Computed values

Ag2SbGaSe4 (space group Ama2) by HSE06 hybrid DFT → theoretical bandgap energy 0.31 eV
SmInTeSe (space group R3m) by PBEsol+SOC → theoretical bandgap energy 0.00 eV